First-principles data

Compound, Space group, Theory, Bulk modulus [GPa]
Hf1 Mn1 Pt2, "I4/mmm, #139", DFT (PBEsol), 201
Mo4 Nb3 V1, "P4/mmm, #123", PET-OMat-S (machine-learned potential), 212